DFT results

| crystal | symmetry | case | theory | remark | surface formation energy [J/m^2] |
|---|---|---|---|---|---|
| SnIn$_6$Br$_8$ | #148 | (02$\bar{2}$1) facet | r2SCAN+rVV10 | - | 0.19 |
| Pt$_{10}$Zr$_7$ | #64 | (110) facet | r2SCAN | - | 1.90 |
| La3Pd4Ge4 | Immm | (112) surface | r2SCAN | - | 1.13 |
| monoclinic Ga2S3 | Cc | (110) surface | r2SCAN | may be polar | 0.57 |
| Zn$_2$Ag$_9$Sr | #141 | (310) facet | r2SCAN | - | 0.91 |
| Cd$_8$Be$_8$Ge$_{16}$SbP$_{31}$ | #1 | (10$\bar{1}$) facet | r2SCAN | may be polar | 0.91 |
| Mg$_3$PdAl$_4$(HPO$_4$)$_4$(PO$_4$)$_4$·8H$_2$O | #1 | (010) facet | r2SCAN | - | 0.51 |
| Sc$_2$AsSe | #194 | (10$\bar{1}$2) facet | PBEsol | - | 1.15 |